Calculated properties

Crystal; Space group; Functional; Result
Ge4Zn2O4BrCl3; P1; r2SCAN+rVV10; average distance between Br and its 2 nearest neighbours 2.586 Å
CaH4O2BrCl; Cm; PBEsol; "average distance between Br and its 2 nearest neighbours 2.235 Å; average distance between Cl and its 2 nearest neighbours 2.191 Å"
TlHgInBr5Cl; P1; r2SCAN; average distance between Br and its 2 nearest neighbours 2.767 Å
RbLiSnBr5Cl; P1; HSE06; average distance between Br and its 2 nearest neighbours 2.688 Å
TiBrClI; P21/m; rev-vdW-DF2; "average distance between Br and its 2 nearest neighbours 2.572 Å; average distance between Cl and its 2 nearest neighbours 2.405 Å"
Cu2I4BrCl; Pm; r2SCAN; "average distance between Br and its 2 nearest neighbours 2.471 Å; average distance between Cl and its 2 nearest neighbours 2.372 Å"
RbCdSbBr5Cl; P1; r2SCAN; average distance between Br and its 2 nearest neighbours 2.806 Å